Computed values

[DFT-PBEsol] diamond-cubic germanium, substitutional Sb dopant, charge +1 (remark: the host's gap nearly or wholly closes in this functional): spring constant along the Sb–Ge axis for each of the 4 nearest Ge atoms = 6.1 eV/Å²